| formula | symmetry | system | functional | result |
|---|---|---|---|---|
| MgZn5O6 | P3m1 | neutral O vacancy (site 3 of 6), 36-atom cell, from the pure elements | SevenNet-0+D3(BJ) (machine-learned potential) | E_f 6.20 eV |
| CoAl2 | P-3m1 | neutral H interstitial, 27-atom cell | DFT (PBE) | density of electronic states g(E) within roughly 0.4 eV on either side of the Fermi level 0.599 states/eV per atom; spin polarisation in the vicinity of the Fermi level -16.66 %; total magnetization of the cell 4.23 Bohr magnetons; highest spin moment of any atom 0.612 Bohr magnetons |